{"formula": "RbI", "case": "neutral vacant I site (Va_I), rock-salt, charge state 0, unpaired electrons: 1", "xc": "RPA+ on HSE06's orbitals", "remark": "this method missed its lab check", "E_f relative to half a free I2 molecule [eV]": 4.16}
{"formula": "Al₂O₃", "case": "neutral vacant O site (Va_O) (on the site with bonds of Al 1.75, Al 1.75, Al 1.87 Å), θ-phase, charge state 0", "xc": "RPA+ on HSE06's orbitals", "remark": "this method missed its lab check", "E_f relative to half a free O₂ molecule [eV]": 6.80}
{"formula": "ZrSiO₄", "case": "neutral vacant O site (Va_O), zircon-type, charge state 0", "xc": "r²SCAN", "remark": "this method missed its lab check", "E_f relative to half a free O₂ molecule [eV]": 6.08}
{"formula": "KI", "case": "neutral vacant I site (Va_I), rock-salt, charge state 0, unpaired electrons: 1", "xc": "RPA+ on r²SCAN's orbitals", "remark": "this method missed its lab check", "E_f relative to half a free I2 molecule [eV]": 4.18}
{"formula": "Y3Al5O12", "case": "neutral O vacancy, garnet, charge 0", "xc": "RPA+ on r²SCAN's orbitals", "remark": "this method missed its lab check", "E_f relative to half a free O₂ molecule [eV]": 6.98}
{"formula": "HfO₂", "case": "neutral vacant O site (Va_O) (on the site with bonds of Hf 2.12, Hf 2.14, Hf 2.23, Hf 2.24 Å), polar orthorhombic, charge state 0", "xc": "RPA+ on r²SCAN's orbitals", "remark": "this method missed its lab check", "E_f relative to half a free O₂ molecule [eV]": 6.65}
{"formula": "Ga₂O₃", "case": "neutral vacant O site (Va_O) (on the site with bonds of Ga 1.83, Ga 1.94, Ga 1.94 Å), β-phase, charge state 0", "xc": "HSE06", "remark": "this method missed its lab check", "E_f relative to half a free O₂ molecule [eV]": 4.70}
{"formula": "BaF₂", "case": "Frenkel pair (V_F + F_i), fluorite-type", "xc": "RPA+ on HSE06's orbitals", "E_f (infinitely separated, fully charged defects) [eV]": 1.88}